DFT results

| compound | system | method | H–N separation at the saddle point for the bond that forms [Å] | N–Si separation at the saddle point for the bond that forms [Å] | dTS(N–H) of the bond cleaved in the reaction [Å] | dTS(N–Si) of the bond cleaved in the reaction [Å] | TS imaginary frequency (lower bound) [cm⁻¹] |
|---|---|---|---|---|---|---|---|
| β-Si3N4(0001) with 6.0 Cl and 6.0 NH per nm² | reaction aniline → NHPh* + H* (by N-H scission, opening one of the surface's Si-N bonds), 1.50 nm² cell | r2SCAN+rVV10 | 1.55 | 1.78 | 1.17 | 3.04 | 812 |